At the r2SCAN+rVV10 level, aniline adsorbed on aminated m-HfO2(001) (3.8 μ-NH2 and 3.8 μ-OH per nm²) (A = 1.06 nm² per cell) (remark: the slab has a lower form) shows a shortest distance from the molecule's N to the surface's Hf of 2.55 Å, a shortest distance from the molecule's H to the surface's O of 2.04 Å and a net Bader charge of the adsorbed molecule of 0.04 e.